{"formula": "Pd2AuBi2", "sg": "P4/mbm", "xc": "r2SCAN meta-GGA", "free-carrier plasma energy without interband screening [eV]": 4.55, "minimum Drude plasma frequency over polarization directions [eV]": 4.19, "lowest volume plasmon energy E_p [eV]": 10.41, "localized surface plasmon resonance quality factor −ε_1/ε_2 at 633 nm": 0.17, "percentage of solar radiation absorbed by an opaque slab [%]": 36, "luminous transmittance of a 10 nm thick film [%]": 20}
{"formula": "TiNb14Sn", "sg": "P4/mmm", "xc": "r2SCAN meta-GGA", "free-carrier plasma energy without interband screening [eV]": 5.06, "lowest volume plasmon energy E_p [eV]": 11.07, "localized surface plasmon resonance quality factor −ε_1/ε_2 at 633 nm": 0.40, "percentage of solar radiation absorbed by an opaque slab [%]": 33, "luminous transmittance of a 10 nm thick film [%]": 23, "hyperbolic spectral bandwidth Δ(ħω) [eV]": 0.00}
{"formula": "tetragonal CaYRu2Si2", "sg": "P4mm, No. 99", "xc": "r2SCAN meta-GGA", "free-carrier plasma energy without interband screening [eV]": 2.84, "minimum Drude plasma frequency over polarization directions [eV]": 2.18, "lowest volume plasmon energy E_p [eV]": 16.75, "percentage of solar radiation absorbed by an opaque slab [%]": 52, "luminous transmittance of a 10 nm thick film [%]": 30, "hyperbolic spectral bandwidth Δ(ħω) [eV]": 0.00}
{"formula": "monoclinic Pd5Pt2Cu5", "sg": "C2/m, No. 12", "xc": "r2SCAN meta-GGA", "free-carrier plasma energy without interband screening [eV]": 4.65, "minimum Drude plasma frequency over polarization directions [eV]": 3.84, "localized surface plasmon resonance quality factor −ε_1/ε_2 at 633 nm": 0.57, "percentage of solar radiation absorbed by an opaque slab [%]": 31, "luminous transmittance of a 10 nm thick film [%]": 24, "hyperbolic spectral bandwidth Δ(ħω) [eV]": 0.00}